DFT results

tetragonal lead titanium oxide, uniaxial ε_[110] = +1.6%, ε⊥ = 0 by PBE -> directional harmonic mean hole mass ⟨1/mh*⟩⁻¹ 0.506 m₀
Pb₆SeTe₅ [C2/m, #12], +2.4% equibiaxial strain in (100), other strain components zero by GLLB-SC (remark: doubtful) -> directional harmonic mean hole mass ⟨1/mh*⟩⁻¹ 0.184 m₀